Calculated properties

Task: estimate the DFT (PBEsol) result for LaYTa₂O₈ (P2) (under uniaxial strain of +1.6% in the [001] direction).
Answer: strain energy per atom 2.023 meV/atom and uniaxial stress (+ tensile, − compressive) 3.304 GPa

Q: What does EAM (force field) give for Ti2TaAl3 (Pmmm) (+1% biaxial strain in the (100) plane) (remark: doubtful: it relaxed to a cell whose proportions differ from the given one's by over 8%)?
A: The strain energy per atom is 1.807 meV/atom and the average of the two in-plane principal stresses (tension taken as positive) is 1.604 GPa.

Task: estimate the PET-OMat-S+D3(BJ) (machine-learned potential) result for BaSrHf2O6 (P4/mmm) (+1.6% biaxial strain in the (110) plane).
Answer: strain energy per atom 5.762 meV/atom and average of the two in-plane principal stresses (tension taken as positive) 5.117 GPa

Q: What does PET-OMAD-S (machine-learned potential) give for a freestanding sheet of ordered Hf₀.₅Zr₀.₅Se₀.₇₅S₁.₂₅ (biaxially strained in plane by +1.5%)?
A: The strain energy per atom is 4.223 meV/atom and the avg. in-plane σ2D (tension > 0) is 1.149 N/m.

Q: What does DFT (PBEsol) give for ordered AlP₀.₅As₀.₅ (P4̄m2) (+3.6% shear deformation between [100] and [001])?
A: The strain energy per atom is 4.806 meV/atom and the τ_shear is 1.970 GPa.

Q: What does DFT (PBEsol) give for orthorhombic nickel germanide (biaxial ε∥ = -0.8%, (100) plane) (remark: doubtful)?
A: The strain energy per atom is 1.288 meV/atom.

Q: What does r2SCAN meta-GGA give for tetragonal potassium hexachlorostannate (under uniaxial strain of +3% in the [001] direction)?
A: The strain energy per atom is 0.957 meV/atom and the uniaxial stress (+ tensile, − compressive) is 0.465 GPa.

Q: What does DFT (PBE) give for ordered BaZr₀.₅Ti₀.₅O₃ (P4/mmm) (biaxial ε∥ = -3%, (110) plane)?
A: The strain energy per atom is 28.42 meV/atom and the average of the two in-plane principal stresses (tension taken as positive) is -11.25 GPa.

Task: estimate the PET-OMat-S (machine-learned potential) result for CsCl-type LiAg (Pm-3m) (+2% uniaxial strain along [110]).
Answer: strain energy per atom 0.484 meV/atom and uniaxial stress (+ tensile, − compressive) 0.546 GPa

Task: estimate the PET-OMAD-S (machine-learned potential) result for a freestanding sheet of YInTe₂Cl₂ (biaxially strained in plane by +1.2%).
Answer: strain energy per atom 1.444 meV/atom and avg. in-plane σ2D (tension > 0) 0.369 N/m

Task: estimate the PET-OMat-S (machine-learned potential) result for CaCdZnS₃ (P3m1) (biaxial ε∥ = -2%, (0001) plane).
Answer: strain energy per atom 5.451 meV/atom and average of the two in-plane principal stresses (tension taken as positive) -1.744 GPa

Q: What does DFT (PBE) give for RbPb₂PBr₂ (P6̄m2) ((0001) in-plane biaxial strain of +2%, no out-of-plane cell relaxation)?
A: The strain energy per atom is 4.578 meV/atom and the average of the two in-plane principal stresses (tension taken as positive) is 1.088 GPa.

Task: estimate the EAM (force field) result for MgPd6Au (P4/mmm) (+3% biaxial strain in the (110) plane).
Answer: strain energy per atom 16.67 meV/atom and average of the two in-plane principal stresses (tension taken as positive) 5.593 GPa

Q: What does MACE-MPA-0 (machine-learned potential) give for Al₆N₅P (Cm) (biaxial ε∥ = -2%, (001) plane)?
A: The strain energy per atom is 8.277 meV/atom and the average of the two in-plane principal stresses (tension taken as positive) is -5.582 GPa.

Q: What does rigid-ion Morse (force field) give for ordered Ba₀.₅Sr₀.₅TiO₃ (P4mm) (biaxial ε∥ = -1.6%, (001) plane) (remark: doubtful)?
A: The strain energy per atom is 4.845 meV/atom and the average of the two in-plane principal stresses (tension taken as positive) is -3.982 GPa.

Task: estimate the vdW-DF-C09 result for Mg6CdZnO8 (P2/m) (+1.5% biaxial strain in the (010) plane).
Answer: strain energy per atom 4.741 meV/atom and average of the two in-plane principal stresses (tension taken as positive) 4.899 GPa

Task: estimate the r2SCAN meta-GGA result for Ba₃HfSn₂O₉ (P4/mmm) (biaxial ε∥ = -2%, (001) plane).
Answer: strain energy per atom 13.76 meV/atom and average of the two in-plane principal stresses (tension taken as positive) -7.726 GPa

Q: What does rigid-ion Morse (force field) give for rutile germania (P4₂/mnm) (under uniaxial strain of +0.8% in the [100] direction)?
A: The strain energy per atom is 0.623 meV/atom and the uniaxial stress (+ tensile, − compressive) is 2.652 GPa.

Task: estimate the PET-MAD-S 1.6 (machine-learned potential) result for W₅Mo₂ (I4/mmm) (biaxial ε∥ = +2.4%, (001) plane).
Answer: strain energy per atom 22.34 meV/atom and average of the two in-plane principal stresses (tension taken as positive) 9.373 GPa

Task: estimate the DFT (PBEsol) result for CsSnBrI₂ perovskite (P4/mmm) (biaxial ε∥ = -1.5%, (001) plane) (remark: doubtful).
Answer: strain energy per atom 3.345 meV/atom

Q: What does r2SCAN meta-GGA give for ordered W₀.₇₅Mo₀.₂₅O₃ (Amm2) (under uniaxial strain of -1.2% in the [010] direction)?
A: The strain energy per atom is 1.511 meV/atom and the uniaxial stress (+ tensile, − compressive) is -2.723 GPa.

Task: estimate the PET-OMat-S (machine-learned potential) result for WMoIrCoCu₄ (Amm2) (biaxial ε∥ = +1%, (001) plane).
Answer: strain energy per atom 2.237 meV/atom and average of the two in-plane principal stresses (tension taken as positive) 2.579 GPa

Task: estimate the SevenNet-l3i5 (machine-learned potential) result for K2NiF4-type Sr₂MnO₄ (+3.38% shear deformation between [100] and [001]).
Answer: strain energy per atom 2.659 meV/atom and τ_shear 1.882 GPa

Task: estimate the PET-MAD-S 1.6+D3(BJ) (machine-learned potential) result for Sb2Se3 (Pnma) (+2% uniaxial strain along [010]).
Answer: strain energy per atom 1.829 meV/atom and uniaxial stress (+ tensile, − compressive) 1.045 GPa